Al3PtSr2 in P63/mmc | r2SCAN | bare intraband plasma frequency ħω_p: 3.03 eV | minimum principal-axis bare plasma energy ħω_p,min: 2.31 eV | lowest plasmon frequency: 13.13 eV | opaque-surface solar absorptance α_sol: 47 % | luminous transmittance of a 10 nm thick film: 26 % | spectral width of the indefinite-permittivity range: 0.00 eV
PtSrZn in P63/mmc | r2SCAN | stiffness matrix element C11: 123 GPa | stiffness matrix element C12: 77.5 GPa | stiffness matrix element C13: 42.0 GPa | stiffness matrix element C33: 67.0 GPa | stiffness matrix element C44: 29.1 GPa